DFT results

We ran HSE06 on the aluminum-boron pair (Al_{B}–B_{N}) in h-BN (P63/mmc) (at the measured lattice, charge -1, spin 1/2, about Cs symmetry, nucleus: B with 2 N at 1.46 Å and 1 B at 1.62 Å, 1.62 Å from the atom with the most spin, mean of 2 alike) and found that its e²qQ/h for ¹¹B is 4.33 MHz, its η is 0.40, its spin density integrated over the atom's Voronoi cell is 0.047 electrons, its spin-up minus spin-down s occupation in the atom's PAW sphere is -0.003 electrons and its integrated p spin density inside the atomic PAW sphere is 0.012 electrons.